Compound & Symmetry & Case & Functional & Remark & Result \\
\hline
CoFe$_{5}$ & #2 & - & MEAM (force field) & - & bulk modulus K 189 GPa \\
Au$_{2}$Ni & #12 & (001) surface, 20.1-Å-thick slab & GGA-PBEsol & - & magnetic moment per atom 0.11 μB/atom \\
ordered BaZnSi$_{0.5}$Sn$_{0.5}$ & #187 & - & optB88-vdW & - & D(E) averaged from about 0.4 eV below to about 0.4 eV above E$_{F}$ 0.402 states/eV per atom \\
Cu$_{5}$Ge & #65 & - & GGA-PBEsol & - & average volume per atom 11.9 A^3/atom \\
La$_{6}$Mg$_{4}$BC & #12 & - & PBEsol+D3(BJ) & doubtful: the average over energy may be far from the value at the Fermi level itself, and can even change the other way & D(E) averaged from about 0.4 eV below to about 0.4 eV above E$_{F}$ 0.969 states/eV per atom \\
RhFrF$_{6}$ & #148 & - & GGA-PBEsol & - & D(E) averaged from about 0.2 eV below to about 0.2 eV above E$_{F}$ 0.955 states/eV per atom; degree of spin polarisation around E$_{F}$ -100 %; Voigt–Reuss–Hill shear modulus 4.60 GPa; Hill-averaged Young's modulus 11.78 GPa; second-order elastic constant C$_{11}$ 16.58 GPa; second-order elastic constant C$_{12}$ 4.10 GPa \\
Mo3Al2C & P4132 & Si substituting for Al, 1 in 8 & HSE & - & substitution energy E$_{sub}$ -0.03 eV \\
In$_{5}$N$_{4}$P & #160 & (11-20) surface, 5.4-Å-thick slab & HSE & - & CBM depth below vacuum 4.37 eV \\
Co6NiCu3 & P3m1 & Mn substituting for Cu (site 2 of 3), 16.7% Mn & r²SCAN & - & D(E) averaged from about 0.4 eV below to about 0.4 eV above E$_{F}$ 0.780 states/eV per atom; degree of spin polarisation around E$_{F}$ -54.13 %; total spin moment per cell 25.44 Bohr magnetons; largest on-site spin moment 2.996 Bohr magnetons \\
SnIr$_{4}$Sr$_{2}$Sb$_{3}$ & #21 & $\mathrm{P_{Sb}}$ center (5-fold site), 1 in every 9 substituted & r²SCAN & - & substitution energy E$_{sub}$ -0.57 eV \\
Mo$_{4}$Ti & #166 & $\mathrm{Ta_{Ti}}$ center, 1 in every 7 substituted & HSE & - & substitution energy E$_{sub}$ -0.01 eV \\
CdBa$_{2}$ & #139 & $\mathrm{In_{Cd}}$ center, 1 in every 9 substituted & GGA-PBEsol & - & D(E) averaged from about 0.4 eV below to about 0.4 eV above E$_{F}$ 0.996 states/eV per atom \\
Sn$_{3}$AlCa$_{4}$ & #140 & - & GGA-PBEsol & - & calculated band gap 0.00 eV \\
cadmium diarsenide & #98 & $\mathrm{Hf_{Cd}}$ center, 1 in every 8 substituted & DSH & doubtful: the moment doesn't fit the electron count, so bands are partly filled on this k-mesh & calculated gap between the highest occupied and lowest unoccupied levels 0.000 eV; total spin moment per cell 0.750 Bohr magnetons; largest on-site spin moment 0.348 Bohr magnetons \\
tantalum disilicide & #151 & $\mathrm{Ir_{Si}}$ center, 1 in every 18 substituted & HISS & - & D(E) averaged from about 0.4 eV below to about 0.4 eV above E$_{F}$ 0.267 states/eV per atom \\
Rh$_{2}$Ge & #62 & (100) surface, 10.8-Å-thick slab & r2SCAN+SOC & - & D(E) averaged from about 0.2 eV below to about 0.2 eV above E$_{F}$ 0.816 states/eV per atom \\
AlCr & #227 & neutral $\mathrm{Vac_{Cr}}$ center, Cr-rich environment, 32 atoms per supercell & optB88-vdW & doubtful: it includes the strain energy of another functional's geometry & formation energy 1.94 eV \\
ordered BaZnGe$_{0.5}$Sn$_{0.5}$ & #187 & - & r²SCAN & - & D(E) averaged from about 0.4 eV below to about 0.4 eV above E$_{F}$ 0.299 states/eV per atom \\
trigonal Se & P3121 & Ag substituting for Se, 5.56% Ag & r2SCAN+D3(BJ) & doubtful: a missing or small moment may come from starting with too little spin, or none & calculated gap between the highest occupied and lowest unoccupied levels 0.000 eV \\
FeNb$_{4}$Ta$_{3}$ & #123 & - & r²SCAN & - & D(E) averaged from about 0.4 eV below to about 0.4 eV above E$_{F}$ 1.056 states/eV per atom; degree of spin polarisation around E$_{F}$ 1.49 %; largest on-site spin moment 1.898 Bohr magnetons \\
Mg2LaPt & Cmcm & (010) surface, 15.5 Å film & r²SCAN & - & average distance from each atom to its closest neighbor 2.836 Å; z$_{max}$ − z$_{min}$ of the slab's atomic positions 14.41 Å; smallest interatomic separation 2.762 Å \\
cubic BaZrO3 & Pm-3m & Sc substituting for Ba, 1 in 8 & r²SCAN & - & largest on-site spin moment 0.404 Bohr magnetons \\
CuSc$_{3}$Mg$_{3}$Ge$_{2}$ & #157 & $\mathrm{Ga_{Ge}}$ center, 1 in every 6 substituted & r2SCAN-L & doubtful: it includes the strain energy of another functional's geometry & substitution energy E$_{sub}$ 0.49 eV \\
SnRu & #221 & (110) surface, 9.0-Å-thick slab & optB88-vdW & doubtful: it includes the strain energy of another functional's geometry & surface formation energy 0.94 J m-2 \\